intermediate of the gas-phase protolysis Ru(C2H5)Cp(CO)2 + CH3OH → Ru(CH3O)Cp(CO)2 + C2H6, singlet, in which the incoming O or N is bound to a CO's carbon by PW6B95-D3(BJ)//ωB97X-D3(BJ) (remark: not checked against measurements) => ΔH(298 K) relative to separated reactants 42.6 kJ mol⁻¹